Simulation summary

HSE06 run on silicon (Si), nearest-neighbor Vac(Si)–Hᵢ pair, charge -1, spin 1, about C3v symmetry, nucleus: Si with 4 Si at 2.36 to 2.37 Å, 2.37 Å from the atom with the most spin, mean of 6 alike (remark: the ground state is unsure) finished: integrated spin magnetization in the atom's Voronoi volume = 0.046 electrons, PAW-sphere s spin population of the atom = 0.003 electrons, p contribution to the site's PAW-sphere spin magnetisation = 0.011 electrons, d-orbital spin population in the atom's PAW sphere = 0.003 electrons
PBEsol run on HfN in Fm-3m, randomly placed H atoms on N sites, 12.0 per 100 lattice sites, or 24% of the N sites finished: typical H–H NN distance = 3.18 angstrom, typical separation of H from its nearest N neighbour = 3.13 angstrom, typical separation of H from its nearest Hf neighbour = 2.21 angstrom, typical N–N NN distance = 3.13 angstrom, typical separation of N from its nearest Hf neighbour = 2.21 angstrom, typical Hf–Hf NN distance = 3.12 angstrom
r2SCAN+rVV10 run on Ba-substituted polar orthorhombic Hf₀.₅Zr₀.₅O₂ with Ba on 9.38% of cation sites and 4.69% of the O sites vacant to compensate it, stress-free, one quasi-random Zr15Hf14Ba3O61 cell, single domain, axis 1 the long one and 3 along the polarization as counted from fluorite (remark: a more distorted form of the stress-free polar phase is lower) finished: clamped-ion contribution to the piezoelectric constant e33 = 0.45 C/m2, relaxed-ion minus clamped-ion piezoelectric constant e33 = -2.33 C/m2, clamped-ion C33 = 391 GPa
r2SCAN ΔSCF on r2SCAN+rVV10 geometries run on chlorinated monoclinic HfO2(-111), with 2.3 terminal Cl and 6.9 bridging Cl per nm², surface O atom (bonded to 4 Hf; 3.1 Å below the surface's top heavy atom; one of 3 alike) (remark: its lab check passed, but had no case like this) finished: O 1s BE (vs. E_vac, one-point calibration to experiment) = 537.03 eV, ΔBE(O 1s) vs. the substrate peak = -0.02 eV, O 1s XPS shift due to initial-state effects, measured from the substrate's own peak = -0.01 eV, O 1s XPS shift due to final-state effects, measured from the substrate's own peak = -0.01 eV
r2SCAN molecular dynamics run on a-Si₃N₄ with F and NH after structural rearrangement, recoil ejection of H from the surface, kick along the outward normal to the H atom, which has 1 H-N bond to the surface and is outermost, 1.16 nm² cell at 0 K (remark: not checked against measurements; a learned potential made the glass) finished: recoil energy threshold = 5.65 eV, ratio of threshold recoil energy to frozen-atom removal energy = 1.12
r2SCAN + defect scattering theory run on cubic tungsten (W) in Im-3m, Te(W) (remark: spin-orbit coupling would change it) finished: dρ_0/dc (c → 0) = 8.87 μΩ cm per at.%
HSE06 on r2SCAN geometries run on a-GaZnO (Ga:Zn = 1:5), Zn atom (bonded to 3 O; 2.77 Å from the defect) at interstitial H (charge +1; as a hydroxyl; nearest metals Zn at 2.4 Å, Zn at 2.4 Å, Zn at 2.6 Å, Zn at 2.8 Å and Zn at 2.8 Å) (remark: such values missed their lab check; a learned potential made the glass; includes a lasting rearrangement of the glass) finished: C_Q(⁶⁷Zn) = 56.0 MHz
harmonic transition-state theory on optB88-vdW//rev-vdW-DF2 run on the reaction Mo((CH3)3CN)2(N(CH3)2)2* → Mo((CH3)3CN)(N(CH3)2)2* + (CH3)3CN* on Mo(110) precovered with 9.1 H per nm², 1.75 nm² cell (remark: the same calculation in rev-vdW-DF2 missed its lab check on clean surfaces' barriers; may be too fast, as any rise to the separated fragments isn't counted) finished: log10 of the forward rate constant in s⁻¹ at 200 °C = 7.4, log10 of the forward rate constant in s⁻¹ at 300 °C = 8.5, log10 of the forward rate constant in s⁻¹ at 400 °C = 9.3, base-10 logarithm of the reaction probability per incident gas molecule at 300 °C, if not blocked by the layer = 0.0
r²SCAN run on a-InGaO (In:Ga = 1:1), O atom (bonded to 2 In and 1 Ga; 3.43 Å from the defect) at an O vacancy (charge +2; the missing O was bonded to 4 In; nearest metals In at 2.1 Å, In at 2.2 Å, In at 2.5 Å, In at 2.7 Å and Ga at 3.7 Å) (remark: such values missed their lab check; a learned potential made the glass) finished: ¹⁷O quadrupolar coupling constant C_Q = 4.79 MHz, electric-field-gradient (EFG) asymmetry η = 0.41
r2SCAN on r2SCAN+rVV10 geometries run on amorphous MgSiO3, reaction Si-O + H2O → Si-OH + H-O of one molecule with one Si-O bond, at one 1.62 Å bond picked as typical, with the attacked Si bonded to 4 O, and the leaving O to 1 Si and 2 Mg at angles of 98° and 130° to the bond (remark: barely checked against measurements; a learned potential made the glass; other bonds change too; probably about 0.2 eV too low, to judge by coupled cluster on molecules; the search is unsure in glasses with a metal; the attacked bond doesn't fully break) finished: TS energy (relative to the isolated molecule and bare glass) = 1.81 eV
r2SCAN+rVV10 run on amorphous SiO₂ film surface with an areal OH density of 4.1/nm², tetrakis(dimethylamido)zirconium adsorbed, 1.45 nm² cell (remark: one patch of a glass that a learned potential made; the slab has a lower form) finished: d_min(N_molecule–H_surface) = 1.61 angstrom, maximum relative elongation of the molecule's Zr–N bonds on adsorption = 3 %, net QTAIM (Bader) charge of the adsorbed species = 0.19 e
rev-vdW-DF2 run on pseudomorphic Rh on clean Ti-terminated TiN(111) (remark: the same calculation in r2SCAN+rVV10 missed its lab check on wetting; the slab's magnetism may be an artefact) finished: film growth energy per atom for ML 1 with unstrained bulk metal as the reference (negative sign = wetting) = -0.92 eV, layer-resolved formation energy per atom, ML 2, relative to unstrained bulk metal = 0.87 eV, layer-resolved formation energy per atom, ML 3, relative to unstrained bulk metal = 0.27 eV, change in surface energy on adding the first monolayer, relative to the bulk metal = -1.91 J/m^2, cohesive energy per atom of the first monolayer on the substrate, including film–substrate bonding, vs. free atoms (positive = bound) = 7.03 eV
r²SCAN run on rutile MgF2 in P42/mnm, interstitial Cu finished: net atomic charge of Cu from Bader analysis, defect charge state +3 = 1.74 e, net atomic charge of Cu from Bader analysis, defect charge state +2 = 1.36 e, net atomic charge of Cu from Bader analysis, defect charge state +1 = 0.73 e, net atomic charge of Cu from Bader analysis, defect charge state 0 = 0.14 e, net atomic charge of Cu from Bader analysis, defect charge state -1 = -0.57 e
PW6B95-D3(BJ)//ωB97X-D3(BJ) run on the reactant complex of the gas-phase reaction Mo(CO)5 + SiH3NHSiH3 → MoH(N(SiH3)2)(CO)5, singlet; second reactant: a molecular model of an imide bridge; surface modeled: silicon nitride (remark: not checked against measurements) finished: H_rel (298 K, separated reactants as zero) = -97.5 kJ/mol
DLPNO-CCSD(T)/CBS//B3LYP-D4 plus ωB97M-V/SMD solvation run on HF-facilitated reaction of water with SiCl(OH)₂-Cl that breaks the Si–Cl bond in aqueous solution, 3 further explicit waters, etchant at 1 mol/L, associative path (remark: this method missed its lab check; the change with temperature is unreliable) finished: decadic logarithm of the Eyring–Polanyi rate per bond in s⁻¹ at 80 °C with etchant at 1 mol dm⁻³ = 3.9
rev-vdW-DF2 run on the reaction CCN* → C2* + N* on Si-terminated tetragonal MoSi2(112) (remark: not checked against measurements; the surface itself rearranges) finished: ΔE of reaction with adsorbates at infinite separation = 0.38 eV